Within TASK, a Si dangling bond (backed by three O) near the interface of nitrided SiO2 on Si0.75Ge0.25(110) strained to Si (6.1 Å into the amorphous SiO2 from interface 1) (remark: one site in one model; one charge is only metastable; the same calculation in HSE06 missed its lab check) is found to have an energy of the +1/0 transition level relative to the valence-band edge of Si0.75Ge0.25 of -0.26 eV and an energy of the 0/-1 transition level relative to the valence-band edge of Si0.75Ge0.25 of 1.81 eV.